Calculated properties

BrClF2K2 (space group #12) | HSE06 | calculated smallest valence-to-conduction band separation at the same k-point 4.25 eV
F2S8Sn (space group #1) | r²SCAN (remark: with a line 99% as strong at 227 cm⁻¹) | Raman shift of the strongest line from 120 to 400 cm⁻¹ 159 cm-1